First-principles data

Er4O4S3(013) slab (Amm2); r2SCAN+rVV10; surface energy: 1.20 J/m2